{"formula": "Ru5TaTi4(110) slab", "sg": "P4/mmm", "case": "4.3 Å film", "xc": "r²SCAN", "electron work function [eV]": 4.41}
{"formula": "AlAuTi(110) slab", "sg": "F-43m", "case": "10.7 Å film", "xc": "r²SCAN", "electron work function [eV]": 4.17}
{"formula": "Mo2PtTi3(110) slab", "sg": "P4/mmm", "case": "4.4 Å film", "xc": "PBEsol", "electron work function [eV]": 4.40}
{"formula": "Ga3In3SSe5", "case": "Pb dopant on a Ga site (next to 1 In, 2 S and 1 Se) in a sheet, 1 in 9", "xc": "LDA", "electron work function [eV]": 5.13}
{"formula": "MoSeTe3V", "sg": "C2/m", "case": "free-standing 2D crystal, 4 layers", "xc": "r2SCAN+rVV10", "electron work function [eV]": 5.03}
{"formula": "Ga2MgN4Si(100) slab", "sg": "I-42m", "case": "6.8 Å film", "xc": "N12", "remark": "doubtful", "electron work function [eV]": 5.64}
{"formula": "PdSn(11-20) slab", "sg": "P6_3/mmc", "case": "6.1 Å film", "xc": "PBEsol", "electron work function [eV]": 4.53}
{"formula": "AlPd2SrZn(100) slab", "sg": "I-4m2", "case": "6.3 Å film", "xc": "r2SCAN+D3(BJ)-ATM", "electron work function [eV]": 3.67}